First-principles data

With DD-PBE0 on HSE06 geometries, we obtain for Y on In's site in bixbyite In2O3 (Ia-3) (charge +1, spin 1/2, on the In site with 6 O at a mean 2.19 Å, about C2 symmetry, nucleus: In with 5 O at 2.10 to 2.20 Å, 2.53 Å from the atom with the most spin, mean of 2 alike) (remark: the isotropic part lacks core polarization) an isotropic ¹¹⁵In hyperfine coupling a of -137 MHz and an axial ¹¹⁵In hyperfine coupling b (A∥ = a + 2b) of 1.12 MHz.

With DFT-HSE06, we obtain for a zinc–zinc defect pair (Zn_Ga–Zn_Ga) in IGZO (P2/m) (Ga and Zn ordered in rows, charge +1, spin 3/2, about Cs symmetry, nucleus: In with 6 O at 2.15 to 2.23 Å, 6.59 Å from the atom with the most spin) (remark: the isotropic part lacks core polarization) an isotropic ¹¹⁵In hyperfine coupling a of -15.8 MHz and an axial ¹¹⁵In hyperfine coupling b (A∥ = a + 2b) of 0.23 MHz.

With DFT-HSE06, we obtain for the phosphorus vacancy (V_P) in zinc blende indium phosphide (F4̄3m) (charge 0, spin 1/2, about D2d symmetry, nucleus: In with 4 P at 2.56 to 2.57 Å, 4.33 Å from the atom with the most spin, mean of 8 alike) (remark: this charge is never the stable one; a mean over unlike nuclei or directions; the isotropic part lacks core polarization) an isotropic ¹¹⁵In hyperfine coupling a of 62.6 MHz and an axial ¹¹⁵In hyperfine coupling b (A∥ = a + 2b) of 4.12 MHz.